Computed values

9R-barium ruthenate (R-3m, No. 166)
functional: rev-vdW-DF2
spin moment at the Ru site: 0.27 μ_B

CsCl-type RuGa
functional: r2SCANh
spin moment at the Ru site: 0.34 μ_B

layered perovskite Sr2RuO4 (I4/mmm)
functional: revPBE+D3
spin moment at the Ru site: 0.00 μ_B

ruthenium dioxide (Pa-3, No. 205)
functional: BEEF-vdW
spin moment at the Ru site: 0.00 μ_B